compound; symmetry; case; method; remark; result
tetragonal CoRhSi2Sr; I-4m2, No. 119; (100) face, 6.0 Å film; BLYP; doubtful; density of states within about 0.2 eV of the Fermi level 0.615 states/eV per atom
tetragonal Al2AuZr2; P4/mbm, No. 127; -; HSE; -; density of states within about 0.2 eV of the Fermi level 0.229 states/eV per atom
D023 MgAg3; I4/mmm; (100) surface, 10.2 Å film; GGA-PBEsol; doubtful; density of states within about 0.2 eV of the Fermi level 0.365 states/eV per atom
monoclinic Ca2In3Pd2; C2/m, No. 12; (001) face, 13.6 Å film; r²SCAN; -; density of states within about 0.2 eV of the Fermi level 0.616 states/eV per atom
Pd2NiAu; R-3m; -; HSE12s; -; "density of states within about 0.2 eV of the Fermi level 0.252 states/eV per atom; spin polarisation near the Fermi level -12.56 %; largest spin moment on one atom 1.581 μB"
monoclinic CoNiZr2; P2_1/m, No. 11; -; HSE12; -; density of states within about 0.2 eV of the Fermi level 0.609 states/eV per atom
tetragonal CaCo2NSi2; I4/mmm, No. 139; (100) face, 5.5 Å film; r²SCAN; -; density of states within about 0.2 eV of the Fermi level 0.569 states/eV per atom
monoclinic AgCa2Cu2; C2/c, No. 15; (100) face, 14.2 Å film; HSE; -; density of states within about 0.2 eV of the Fermi level 0.404 states/eV per atom